DFT results

At the PBEsol+DMFT level, BiTi<sub>2</sub>As (space group No. 166) shows a maximum long-time d-shell magnetic moment in the paramagnetic phase of 0.184 μ_B, a highest instantaneous on-site magnetic moment of the d electrons of 1.664 μ_B and a mass enhancement factor of 1.241.
According to PBEsol+DMFT, Sc3NiZn2 (space group P-3m1) has a maximum long-time d-shell magnetic moment in the paramagnetic phase of 0.085 μ_B, a highest instantaneous on-site magnetic moment of the d electrons of 1.022 μ_B and a mass enhancement factor of 1.069.